At the DFT-LDA level, the Sb$_{\mathrm{Zn}}$ defect (site 2 of 6) in trigonal Zn$_6$S$_5$Te (space group #156) (1-in-18 replacement) shows a total spin magnetic moment of the cell of 0.998 Bohr magnetons and a maximum local spin moment of 0.258 Bohr magnetons.
At the GGA-PBEsol level, anti-CdCl2-type Cs$_2$O(11$\bar{2}$0) (space group #166) (10.3 Å thick layer) shows a surface formation energy of 0.21 J/m^2.
According to MACE-MPA-0 (machine-learned potential), Ge4Te3Se (space group R3m) has a bulk modulus K of 31 GPa.
At the r²SCAN level, the Sb$_{\mathrm{Ca}}$ defect in hydrophilite (CaCl$_2$) (25% Sb doping) shows an a of 6.189 Å, a b of 6.910 Å, a c of 4.080 Å, an average distance from the dopant site to its 6 nearest neighbors of 2.879 Å and an atomic volume change ΔΩ/Ω$_0$ of 3.520 %.
At the GGA-PBEsol level, tetragonal Ru$_2$Co$_3$Si$_5$ (space group #123) shows an a of 2.865 Å, a c of 13.65 Å, a theoretical density of 7.697 g/cm³, a mean nearest-neighbour (NN) spacing of 2.424 Å and a shortest interatomic contact of 2.403 Å.
At the r2SCAN+rVV10 level, the As$_{\mathrm{Se}}$ defect (3-fold site) in rhombohedral GeSb$_2$Se$_2$Te$_2$ (space group #160) (25% As doping) shows an a of 4.082 Å, a c of 40.52 Å, an average distance from the dopant site to its 3 nearest neighbors of 2.732 Å and an atomic volume change ΔΩ/Ω$_0$ of -2.098 %.
At the r2SCAN+D3(BJ) level, monoclinic Sb$_4$Se$_3$Te$_3$ (space group #12) (remark: doubtful: it includes the strain energy of another functional's geometry) shows a formation energy per atom of -0.18 eV per atom.
At the GGA-PBE level, trigonal GaAlP$_2$(11$\bar{2}$0) (space group #156) (5.7 Å thick layer) shows an E$_{vac}$ − E$_{VBM}$ of 5.82 eV.
At the GGA-PBEsol level, delafossite CuInO$_2$(11$\bar{2}$0) (5.0 Å thick layer) shows a surface formation energy of 1.01 J/m^2.
According to LAK, monoclinic InGaN$_2$ (space group #8) (remark: doubtful: it includes the strain energy of another functional's geometry) has an enthalpy of mixing ΔH$_{mix}$ from the P63mc end members InN and GaN of 26.93 meV per atom.
According to r²SCAN, the As$_{\mathrm{Te}}$ defect in cubic SnTe$_2$ (space group #205) (1-in-16 replacement) has a density of electronic states g(E) within roughly 0.4 eV on either side of the Fermi level of 0.254 states/eV per atom.
According to GGA-PBEsol, cubic SmScIr$_4$ (space group #216) has a net spin moment of 0.86 μ_B/atom.
According to GGA-PBEsol, In2GaAlO6 (space group R3) has a transverse elastic wave velocity in the polycrystal of 3.626 km s⁻¹ and a Debye characteristic temperature from elastic data of 547.9 K.
According to GGA-PBE, a slab model of the (11$\bar{2}$0) surface of Cd$_2$PCl (~9 Å thick, indexed on the ordered crystal's axes, outermost P replaced by Bi) has an E$_{vac}$ − E$_{VBM}$ of 4.70 eV.
At the DFT-LDA level, tetragonal PtNi$_2$(100) (space group #139) (4.0 Å thick layer) (remark: doubtful: the cell's symmetry or starting geometry may have kept it from a lower structure) shows a net spin moment of 0.62 μ_B/atom.
At the GGA-PBEsol level, the P$_{\mathrm{S}}$ defect (site 2 of 3) in trigonal Mg$_2$Zn$_4$S$_3$Te$_3$ (space group #156) (1-in-9 replacement) shows an a of 4.108 Å, a c of 20.33 Å, an average distance from the dopant site to its 4 nearest neighbors of 2.395 Å and an atomic volume change ΔΩ/Ω$_0$ of 0.084 %.
At the SevenNet-l3i5 (machine-learned potential) level, monoclinic Bi$_4$PO$_4$Cl (space group #12) shows a V/N of 19.5 Å3/atom.
At the r2SCAN+rVV10 level, CuAu-ordered InGaSb$_2$ (space group #115) shows an enthalpy of mixing ΔH$_{mix}$ from the F$\bar{4}$3m end members InSb and GaSb of 18.30 meV per atom.
At the GGA-PBE level, tetragonal TiTaO$_4$(100) (space group #119) (3.9 Å thick layer) shows a work function of 3.89 eV.
At the MACE-MPA-0 (machine-learned potential) level, tetragonal NiAgIn$_4$(100) (space group #97) (13.3 Å thick layer) shows a surface formation energy of 0.48 J/m^2.
At the GGA-PBE level, the Mn$_{\mathrm{Ti}}$ defect in cubic Ta$_3$TiC$_4$ (space group #221) (1-in-4 replacement) shows a density of electronic states g(E) within roughly 0.4 eV on either side of the Fermi level of 0.368 states/eV per atom, a spin polarisation near the Fermi level of 3.65 %, a total spin magnetic moment of the cell of 2.642 Bohr magnetons and a maximum local spin moment of 2.629 Bohr magnetons.
According to GGA-PBEsol, α-cristobalite SiO$_2$(001) (8.8 Å thick layer) has an EA of 4.41 eV. Experiment gives SiO2 (amorphous) an electron affinity of 0.9 eV (298 K).
At the PET-OMat-S (machine-learned potential) level, rhombohedral GaAlO$_3$(0001) (space group #148) (13.3 Å thick layer) shows a surface formation energy of 0.92 J/m^2.
At the PET-OMat-S (machine-learned potential) level, the neutral V$_{\mathrm{In}}$ defect in rhombohedral ScInO$_3$ (space group #155) (40-atom cell, chemical potentials of the pure elements) shows a formation enthalpy of 7.74 eV.